{"compound": "Ba3Zn4Al2", "space_group": "C2/m", "method": "r²SCAN", "wavelength at the reflectance minimum [nm]": 490, "R at the reflectance dip [%]": 44}
{"compound": "Ca2Ag3InGe4", "space_group": "#115", "method": "r²SCAN", "wavelength at the reflectance minimum [nm]": 570, "R at the reflectance dip [%]": 46}
{"compound": "MoIrGa", "space_group": "#107", "method": "r²SCAN", "wavelength at the reflectance minimum [nm]": 540, "R at the reflectance dip [%]": 52}
{"compound": "Sc3Mg3Pd2Pt", "space_group": "#189", "method": "r²SCAN", "wavelength at the reflectance minimum [nm]": 390, "R at the reflectance dip [%]": 35}
{"compound": "Sr5Al5Sb", "space_group": "#187", "method": "r²SCAN", "wavelength at the reflectance minimum [nm]": 540, "R at the reflectance dip [%]": 46}
{"compound": "HfZr2", "space_group": "Cmcm", "method": "r²SCAN", "wavelength at the reflectance minimum [nm]": 700, "R at the reflectance dip [%]": 59}
{"compound": "ScCoPtIn", "space_group": "#216", "method": "r²SCAN", "wavelength at the reflectance minimum [nm]": 570, "R at the reflectance dip [%]": 45}
{"compound": "Sc4C2SbSe", "space_group": "#187", "method": "r²SCAN", "wavelength at the reflectance minimum [nm]": 620, "R at the reflectance dip [%]": 41}
{"compound": "CaRu2Zn3", "space_group": "P6/mmm", "method": "r²SCAN", "wavelength at the reflectance minimum [nm]": 410, "R at the reflectance dip [%]": 43}
{"compound": "SmIr2B2", "space_group": "#70", "method": "r²SCAN", "wavelength at the reflectance minimum [nm]": 680, "R at the reflectance dip [%]": 35}
{"compound": "NaLiSn2S4", "space_group": "Fmm2", "method": "r²SCAN", "wavelength at the reflectance minimum [nm]": 460, "R at the reflectance dip [%]": 20}
{"compound": "Mg6ZnIn5", "space_group": "#10", "method": "r²SCAN", "wavelength at the reflectance minimum [nm]": 740, "R at the reflectance dip [%]": 64}
{"compound": "Sr3Ca2Al5Sn", "space_group": "#187", "method": "r²SCAN", "wavelength at the reflectance minimum [nm]": 700, "R at the reflectance dip [%]": 51}
{"compound": "Cu2Zn7Ga2", "space_group": "C2/m", "method": "r²SCAN", "wavelength at the reflectance minimum [nm]": 670, "R at the reflectance dip [%]": 76}
{"compound": "VMoGaC", "space_group": "#186", "method": "r²SCAN", "wavelength at the reflectance minimum [nm]": 650, "R at the reflectance dip [%]": 42}
{"compound": "Sc6Rh5Pd", "space_group": "Immm", "method": "r²SCAN", "wavelength at the reflectance minimum [nm]": 430, "R at the reflectance dip [%]": 27}